HSE06 predicts that Be on Si's site next to F on C's site in 4H-SiC (space group P63mc) (4H polytype, charge 0, spin 1/2, on the hexagonal site of Si and the quasi-cubic site of C, about C1 symmetry, nucleus: Si with 3 C at 1.83 to 1.85 Å and 1 F at 1.85 Å, 3.45 Å from the atom with the most spin) (remark: this charge is never the stable one) has a site spin magnetisation (Voronoi-cell integration) of 0.036 electrons, a s-projected spin magnetization within the atom's PAW sphere of 0.001 electrons and a p contribution to the site's PAW-sphere spin magnetisation of 0.015 electrons.
r2SCAN on HSE06 geometries predicts that a Nb_Hf center in baddeleyite-type hafnium oxide (charge 0, spin 1/2, about C1 symmetry, nucleus: Nb with 7 O at 2.00 to 2.26 Å, part of the defect and with the most spin) has a site spin magnetisation (Voronoi-cell integration) of 0.752 electrons.